DFT-PBEsol gives Rh4Fe (space group R-3m) a lowest optical phonon at the zone centre (negative if imaginary) of 78.34 cm⁻¹. vdW-DF-cx gives chlorine (Cl) (space group Cmce) (external pressure of 6 GPa) a lowest optical phonon at the zone centre (negative if imaginary) of 49.62 cm⁻¹. DFT-PBEsol gives CrVNbN3 (space group I4mm) (remark: doubtful) a lowest optical phonon at the zone centre (negative if imaginary) of -35.38 cm⁻¹. MACE-MPA-0 (machine-learned potential) predicts that Hf3Zr3GaBi2 (space group P-62m) has a lowest optical phonon at the zone centre (negative if imaginary) of 63.49 cm⁻¹. rVV10 gives C5H3At2N (space group Fmm2) a lowest optical phonon at the zone centre (negative if imaginary) of 27.60 cm⁻¹. DFT-PBEsol predicts that MnFe3Ga4 (space group P4/mmm) has a lowest optical phonon at the zone centre (negative if imaginary) of 98.54 cm⁻¹. PET-MAD-S 1.6 (machine-learned potential) gives PbSn2HgS4 (space group Cmmm) a lowest optical phonon at the zone centre (negative if imaginary) of -105.7 cm⁻¹. HSE06+D3(BJ) gives C6H13ClN2 (space group Cmc21) (external pressure of 3 GPa) a lowest optical phonon at the zone centre (negative if imaginary) of 62.50 cm⁻¹.